Simulation summary

[r²SCAN+rVV10] CuAuSe (Pnma): net magnetic moment = 0.00 μB per atom
[r²SCAN+rVV10] TaCN3 (P6_3/m): net magnetic moment = 0.00 μB per atom
[r²SCAN+rVV10] YAu2InSe5 (P1): net magnetic moment = 0.00 μB per atom
[r²SCAN] LuTe2 (C2/m): net magnetic moment = 0.00 μB per atom
[r²SCAN+rVV10] BeSi2O5 (C2/m): net magnetic moment = 0.00 μB per atom
[r²SCAN] CsBiMoSe5 (Pmna): net magnetic moment = 0.00 μB per atom
[r²SCAN] Li4RhH4 (I4/m): net magnetic moment = 0.00 μB per atom
[r²SCAN] MnPd7Be8 (Pm-3m): net magnetic moment = 0.00 μB per atom
[r²SCAN] Zr3TiMnRuO (F-43m): net magnetic moment = 0.00 μB per atom
[r²SCAN] Fe2Co2B (Pmma): net magnetic moment = 1.72 μB per atom
[r²SCAN+rVV10] CuPdP2O7 (Cc): net magnetic moment = 0.00 μB per atom
[r²SCAN] Na6Ta3Cl13 (Fm-3m): net magnetic moment = 0.00 μB per atom